Computed values

Calculations on SOCl2 on α-cristobalite SiO2(101) with 2.4 trimethylsiloxy and 2.4 OH groups per nm² (molecular adsorbate, areal density 0.61 nm⁻²) with r2SCAN+rVV10 (remark: distant slab atoms move, so it may depend on the cell's size; one of several forms of this termination; at best metastable, as a reacted form is lower in r2SCAN+rVV10) yield a shortest hydrogen bond (O-H···O, from the surface's H to the acceptor) of 1.91 Å, a largest change in S-Cl bond length on adsorption of 0.012 Å and a largest change in S-O bond length on adsorption of 0.008 Å.